Computed values

Compound & Space group & Functional & Result \\
\hline
K2CsAsS4 & I-42m & r2SCAN+rVV10 & m_n* parallel to the (001) plane 1.1 m₀; conduction-band effective mass along c 0.82 m₀ \\
CaYO4B & Pnma & HSE06 hybrid DFT & calculated E_gap 6.06 eV \\
Zr3AsTe3 & P21/m & r2SCAN+rVV10 & second-order elastic constant C46 2.2 GPa \\
C16H14FeN6S4 & P-1 & r2SCAN+rVV10 & B_0 18 GPa \\
CoTi2 & Fd-3m & r2SCAN with spin–orbit coupling & m_orb(Co) for M ∥ a 0.029 μB \\
Tl3Nd2TbTe6 & C2/m & r2SCAN+rVV10 & electron band mass 0.59 m₀ \\
ScNiPtCu & Pmmm & r2SCAN meta-GGA & shear modulus of elasticity 69.6 GPa; tensile modulus 183 GPa; Poisson ratio (ν) 0.32; mass density 10.8 g cm⁻³; bulk modulus −V(∂P/∂V) 167 GPa; universal elastic anisotropy (A_U) 0.36 \\
GaPbIO6 & P312 & r2SCAN meta-GGA & electron density-of-states effective mass 0.53 m₀; conduction band effective density of states N_c at 300 K 9.6e+18 cm^-3; energy of the next conduction band above the lowest one 2.83 eV; valence-band hole effective mass 0.70 m₀; density of states effective mass of holes 1.1 m₀; effective density of states for holes at T = 300 K 3e+19 cm^-3 \\
Tb5Ge3C & P63/mcm & r2SCAN meta-GGA & volume per atom 22.8 Å^3/atom \\
ZrRhPdGa & I-4m2 & r2SCAN meta-GGA & formation enthalpy -0.83 eV per atom \\
GaZnMg6 & I4/mmm & r2SCAN meta-GGA & ⟨V_Bader⟩(Mg) 16.1 Å3; ⟨V_Bader⟩(Zn) 30.5 Å3; ⟨V_Bader⟩(Ga) 35.3 Å3 \\
AlAuNb6 & Pm-3 & r2SCAN meta-GGA & density of states at the Fermi level 1.35 per eV per atom \\
VPbLiO5 & C2/c & r2SCAN meta-GGA & energy separation ΔE to the next valence band 0.02 eV \\
double perovskite ScCa2SbO6 & - & r2SCAN meta-GGA & formation enthalpy -2.97 eV per atom \\
PbBa4S5 & I4 & r2SCAN+rVV10 & formation enthalpy -2.09 eV per atom \\
La3Ni2Ir7 & R-3m & r2SCAN meta-GGA & mean ε2 over 800–2500 nm (interband only, no Drude term) 56 \\